{"compound": "hydroxylated α-cristobalite SiO2(101) with 4.9 single silanols per nm²", "system": "reaction O-Ta(NMe2)4* + OH → O-Ta(NMe2)3(OH)* + NMe2 (ligand's substitution by a radical; following O-H* + Ta(NMe2)5 → O-Ta(NMe2)4* + HNMe2; the grafted Ta is bonded to one O of the surface), 1.63 nm² cell", "method": "r²SCAN+rVV10", "remark": "not checked against measurements; a lower path may exist; an electron probably moves on adsorption; the saddle may be that of another motion; the surface has already gained unpaired spins", "activation barrier from the adsorbed state [eV]": 1.00, "effective energy barrier including the desorption step (largest climb from any state to any later state) [eV]": 1.12}